First-principles data

DFT (PBEsol) predicts that the point defect Al_Si (site 1 of 8) in SnSi2 [No. 156] (12.5% Al) has a lattice constant a of 4.075 Å, a lattice constant c of 20.70 Å, a mean distance from the doped site to its 4 nearest neighbours of 2.625 Å and a change in volume per atom of 1.196 %.
DFT (PBEsol) gives EuSrSi4 [No. 119] an energy of formation of -0.53 eV per atom.
rev-vdW-DF2 gives α-lead(II) oxide [No. 129] a lattice constant a of 4.033 Å, a density of 9.047 g/cm³, a mean distance to the nearest neighbour of 2.341 Å and a mean spacing of the layers of 5.039 Å. In experiments on PbO (P4/nmm), a = 3.976, c = 5.023 Å (tetragonal) and the density is 9.36 g/cm³ (litharge).
DFT (PBEsol) predicts that SnIn5 [No. 155] (under +2% of biaxial strain in the (0001) plane) has a density of states within about 0.4 eV of the Fermi level of 0.485 states/eV per atom.
r2SCAN meta-GGA gives the (100) surface of LiLaVO4 [P4/nmm] (3.8 Å film) a net moment of 0.14 μB per atom.
PBE0@PBE predicts that the (11-20) surface of Y2O2Se (yttrium oxyselenide) [No. 164] (7.7 Å film) has an electron affinity of 1.55 eV.
DFT (PBEsol) predicts that the (110) surface of ScTaGa2As2 [F222] (6.6 Å film) has a density of states within about 0.2 eV of the Fermi level of 0.373 states/eV per atom.
HSE06@PBE predicts that the point defect Sn_Ta in Ta2O5 (tantalum pentoxide) [No. 12] (25% Sn) (remark: doubtful) has a theoretical widest gap near the Fermi level of 3.104 eV. As measured, undoped Ta2O5 (phase not stated) has a band gap of 4.2 eV (300 K).
r2SCAN+rVV10 gives the (100) surface of In2Au [No. 129] (8.9 Å film) a density of states within about 0.2 eV of the Fermi level of 0.414 states/eV per atom.
DFT (PBE) gives Ge3Sn4Si [No. 8] a volume of 31.2 Å³ per atom.
DFT (PBEsol) gives the point defect Cd_Ga in Al2GaSrAs [No. 156] (1 in 6) a density of states within about 0.4 eV of the Fermi level of 0.301 states/eV per atom.
DFT (PBEsol) gives the (010) surface of SnInAg [No. 8] (6.4 Å film) (remark: doubtful) a density of states within about 0.2 eV of the Fermi level of 0.360 states/eV per atom.